Calculated properties

formula, space group, functional, density [g/cm³], energy relative to competing phases [meV per atom], cohesive energy E_c [eV atom⁻¹], density of states at the Fermi level [per eV per atom]
triclinic VMnS3, "P-1, No. 2", DFT-r2SCAN, 3.77, 34, 4.40, 0.25